Formula & Space group & Functional & Remark & Result \\
\hline
Ba$_{2}$CdP$_{2}$ & Cmc2$_{1}$, no. 36 & r2SCAN+rVV10 & - & G 25.3 GPa; Young's modulus E 63.5 GPa; Poisson's ratio ν 0.26; ρ 4.93 g/cm³; B 43.1 GPa; elastic anisotropy (universal index) 0.41 \\
LiCuUS$_{4}$ & Imm2, no. 44 & r2SCAN & - & energy above the hull (EAH) 87 meV/atom; E$_{coh}$ per atom 4.39 eV per atom; ρ 4.98 g/cm³; formation energy per atom including spin-orbit coupling -1.155 eV per atom \\
C$_{10}$H$_{10}$Na$_{2}$O$_{8}$S$_{2}$ & P2$_{1}$/c, no. 14 & HSE06 & - & computed E$_{g}$ 3.75 eV \\
LiHoPtSn & F-43m & r2SCAN & 4f levels left out & energy above the hull (EAH) 0.0 meV/atom; ρ 10.9 g/cm³; formation energy per atom including spin-orbit coupling -1.001 eV per atom \\
V$_{2}$WRu$_{9}$ & R3m, no. 160 & r2SCAN & - & computed electronic band gap E$_{g}$ with SOC included 0.00 eV \\
LiTiCoSi & F$\bar{4}$3m, no. 216 & r2SCAN shifted to the HSE06 gap & - & 589 nm absorption coefficient due to k-conserving transitions 0.00 per μm; theoretical maximum power conversion efficiency of a 0.5 μm thick solar cell from direct absorption 11.2 % \\
Ti$_{5}$Ir$_{4}$Pd & P4/mmm, no. 123 & r2SCAN & - & Ti–Ir nearest-neighbor distance 2.66 Å; Ti–Pd nearest-neighbor distance 2.80 Å \\
Sc4IrBi & P21/m, monoclinic & r2SCAN & - & Sc 3d contribution to N(E$_{F}$) in states per eV per Sc atom 0.86; Ir 5d contribution to N(E$_{F}$) in states per eV per Ir atom 0.22; Bi 6s contribution to N(E$_{F}$) in states per eV per Bi atom 0.020; Bi 6p contribution to N(E$_{F}$) in states per eV per Bi atom 0.11 \\
Cs$_{3}$BiO$_{4}$ & Imm2, no. 44 & r2SCAN+rVV10 & - & energy above the hull (EAH) 62 meV/atom; E$_{coh}$ per atom 3.44 eV per atom; ρ 5.26 g/cm³; formation energy per atom including spin-orbit coupling -1.356 eV per atom \\
Ca$_{3}$HfZr$_{2}$As$_{6}$ & C2/m, no. 12 & r2SCAN & - & Re ε$_{r}$ at 633 nm wavelength 1.6; imaginary part of the relative permittivity at 633 nm 16 \\
ordered In$_{1.5}$Ga$_{4.5}$Sn & Immm, no. 71 & r2SCAN & - & interband imaginary permittivity ε″ at 0.5 eV 216; interband imaginary permittivity ε″ at 0.75 eV 154; interband imaginary permittivity ε″ at 1 eV 114; interband imaginary permittivity ε″ at 1.25 eV 80; interband imaginary permittivity ε″ at 1.5 eV 56; interband imaginary permittivity ε″ at 2 eV 28 \\
Zr$_{4}$GeP$_{2}$ & Cmcm, no. 63 & r2SCAN & - & volume-specific absorption cross-section σ$_{abs}$/V of a small sphere in H₂O (400–700 nm) 15 μm²/μm³; volume-specific absorption cross-section σ$_{abs}$/V of a small sphere in H₂O (700–1350 nm) 5.8 μm²/μm³ \\
GdYB$_{8}$ & Cmmm, no. 65 & r2SCAN & - & average QTAIM charge of Gd 1.66 e; average QTAIM charge of Y 1.79 e; average QTAIM charge of B -0.43 e \\
Ca$_{6}$Pd$_{5}$In & Immm, no. 71 & r2SCAN & - & Re ε$_{r}$ at 633 nm wavelength -11; imaginary part of the relative permittivity at 633 nm 7.9 \\
Li$_{2}$CaMoCl$_{8}$ & P$\bar{1}$, no. 2 & HSE06 & - & computed E$_{g}$ 1.74 eV \\
Zr$_{5}$Cr & C2/m, no. 12 & r2SCAN & - & number of electrons in occupied 4d states per Zr atom 3.1; occupied Zr 4d band centre relative to E$_{F}$ -1.43 eV; number of electrons in occupied 3d states per Cr atom 4.8; occupied Cr 3d band centre relative to E$_{F}$ -2.36 eV \\
Y$_{2}$OSeF$_{2}$ & P6$_{3}$/m, no. 176 & r2SCAN & - & average Bader volume of Y 12.8 Å3; average Bader volume of O 12.5 Å3; average Bader volume of Se 30.3 Å3; average Bader volume of F 12.9 Å3 \\
Pd$_{2}$AgAu$_{3}$ & Fddd, no. 70 & r2SCAN & - & Pd 4d contribution to N(E$_{F}$) in states per eV per Pd atom 0.36; Ag 4d contribution to N(E$_{F}$) in states per eV per Ag atom 0.044; Au 5d contribution to N(E$_{F}$) in states per eV per Au atom 0.083 \\
V4GaGeN2 & P-6m2 & r2SCAN & - & magnetic moment per atom 0.04 μB per atom \\
Ba$_{3}$PbBr$_{4}$F$_{4}$ & P4mm, no. 99 & r2SCAN+rVV10 & - & Pb–F nearest-neighbor distance 2.59 Å; Ba–F nearest-neighbor distance 2.63 Å; Pb–Br nearest-neighbor distance 3.25 Å; Br–F nearest-neighbor distance 3.28 Å; Ba–Br nearest-neighbor distance 3.35 Å \\
α-LiNH2 & I-4 & r2SCAN & - & incompressibility 29 GPa \\
K3Ta2AsS11 & Cc & r2SCAN & - & G 10.3 GPa; Young's modulus E 25.8 GPa; Poisson's ratio ν 0.25; ρ 3.47 g/cm³; B 16.4 GPa; elastic anisotropy (universal index) 0.54 \\
Sr$_{2}$TiSnO$_{6}$ & C2/m, no. 12 & r2SCAN shifted to the HSE06 gap & - & index of refraction along b at a wavelength of 589 nm 2.08; n (λ = 589 nm, E nearly ⊥ bc) 2.09; index of refraction at 589 nm for light polarized 6° from the c-axis 2.10 \\
Ca$_{6}$Al$_{2}$Bi & Immm, no. 71 & r2SCAN & - & Re ε$_{r}$ at 633 nm wavelength -0.79; imaginary part of the relative permittivity at 633 nm 13 \\